Compound & Space group & Method & Result \\
\hline
Bi$_{3}$Ag & #44 & r2SCAN & current spin polarization P (majority minus minority) 0.00 %; ω$_{p}$,min over all directions 4.85 eV; largest principal value of the plasma frequency tensor 7.07 eV; ρλ 14.2 10⁻¹⁶ Ω m²; (ρλ)_min (best transport axis) 10.2 10⁻¹⁶ Ω m²; ρλ along the worst axis 19.3 10⁻¹⁶ Ω m² \\
GaRu$_{3}$Sc$_{4}$ & #166 & r2SCAN+rVV10 & current spin polarization P (majority minus minority) 0.00 %; root mean square Fermi velocity 4.49 10⁵ m/s; ω$_{p}$,min over all directions 3.79 eV; ρλ 15.4 10⁻¹⁶ Ω m²; (ρλ)_min (best transport axis) 15.2 10⁻¹⁶ Ω m²; ρλ along the worst axis 15.8 10⁻¹⁶ Ω m² \\
NaHf3S6 & C2/m & r2SCAN+rVV10 & current spin polarization P (majority minus minority) 0.00 %; root mean square Fermi velocity 4.62 10⁵ m/s; ω$_{p}$,min over all directions 0.87 eV; ρλ 31.2 10⁻¹⁶ Ω m²; (ρλ)_min (best transport axis) 21.6 10⁻¹⁶ Ω m²; ρλ along the worst axis 262.7 10⁻¹⁶ Ω m² \\
rock-salt TiC & Fm-3m & r2SCAN & current spin polarization P (majority minus minority) 0.00 %; ω$_{p}$,min over all directions 3.83 eV; largest principal value of the plasma frequency tensor 3.83 eV; ρλ 23.3 10⁻¹⁶ Ω m²; (ρλ)_min (best transport axis) 23.3 10⁻¹⁶ Ω m²; ρλ along the worst axis 23.3 10⁻¹⁶ Ω m² \\
Bi$_{2}$Rb$_{5}$Sb$_{2}$ & #12 & r2SCAN+rVV10 & current spin polarization P (majority minus minority) 0.00 %; root mean square Fermi velocity 2.78 10⁵ m/s; ω$_{p}$,min over all directions 0.33 eV; ρλ 123.0 10⁻¹⁶ Ω m²; (ρλ)_min (best transport axis) 48.9 10⁻¹⁶ Ω m²; plasma frequency ω$_{p}$ along a 0.43 eV \\
Nb$_{5}$SnSe$_{8}$ & #12 & r2SCAN & current spin polarization P (majority minus minority) 0.00 %; ω$_{p}$,min over all directions 0.88 eV; largest principal value of the plasma frequency tensor 2.53 eV; ρλ 47.7 10⁻¹⁶ Ω m²; (ρλ)_min (best transport axis) 25.3 10⁻¹⁶ Ω m²; ρλ along the worst axis 152.7 10⁻¹⁶ Ω m² \\
filled skutterudite Ru$_{4}$BaSb$_{12}$ & - & r2SCAN & current spin polarization P (majority minus minority) 0.00 %; ω$_{p}$,min over all directions 1.55 eV; largest principal value of the plasma frequency tensor 1.55 eV; ρλ 62.6 10⁻¹⁶ Ω m²; (ρλ)_min (best transport axis) 62.6 10⁻¹⁶ Ω m²; ρλ along the worst axis 62.6 10⁻¹⁶ Ω m² \\
Pt$_{6}$TaZr & #194 & r2SCAN & current spin polarization P (majority minus minority) 0.00 %; ω$_{p}$,min over all directions 2.01 eV; largest principal value of the plasma frequency tensor 2.77 eV; ρλ 28.3 10⁻¹⁶ Ω m²; (ρλ)_min (best transport axis) 22.7 10⁻¹⁶ Ω m²; ρλ along the worst axis 56.1 10⁻¹⁶ Ω m² \\
Ru$_{4}$Ti$_{3}$Si & #166 & r2SCAN & current spin polarization P (majority minus minority) 0.00 %; ω$_{p}$,min over all directions 0.59 eV; largest principal value of the plasma frequency tensor 0.63 eV; ρλ 299.6 10⁻¹⁶ Ω m²; (ρλ)_min (best transport axis) 286.2 10⁻¹⁶ Ω m²; ρλ along the worst axis 330.8 10⁻¹⁶ Ω m² \\
Au$_{4}$Ag$_{5}$Mg & #2 & r2SCAN & current spin polarization P (majority minus minority) 0.00 %; ω$_{p}$,min over all directions 7.09 eV; largest principal value of the plasma frequency tensor 7.86 eV; ρλ 10.8 10⁻¹⁶ Ω m²; (ρλ)_min (best transport axis) 10.0 10⁻¹⁶ Ω m²; ρλ along the worst axis 12.0 10⁻¹⁶ Ω m² \\
AgCu$_{3}$ & #129 & r2SCAN & current spin polarization P (majority minus minority) 0.00 %; ω$_{p}$,min over all directions 8.38 eV; largest principal value of the plasma frequency tensor 8.73 eV; ρλ 7.7 10⁻¹⁶ Ω m²; (ρλ)_min (best transport axis) 7.3 10⁻¹⁶ Ω m²; ρλ along the worst axis 8.6 10⁻¹⁶ Ω m² \\
Cu$_{3}$Mg$_{2}$Ge & #194 & r2SCAN & current spin polarization P (majority minus minority) 0.00 %; ω$_{p}$,min over all directions 4.45 eV; largest principal value of the plasma frequency tensor 6.50 eV; ρλ 15.7 10⁻¹⁶ Ω m²; (ρλ)_min (best transport axis) 10.1 10⁻¹⁶ Ω m²; ρλ along the worst axis 21.6 10⁻¹⁶ Ω m² \\